| compound | case | theory | remark | ¹⁷O QCC (C_Q) [MHz] |
|---|---|---|---|---|
| non-crystalline InGaZnO4 formed by cooling at 3 kelvin per picosecond | O atom (bonded to 1 In, 1 Ga and 1 Zn at 1.82 to 2.03 Å), defect-free, melt-quenched sample 2 | LAK on r2SCAN geometries | such values missed their lab check; a learned potential made the glass | 4.96 |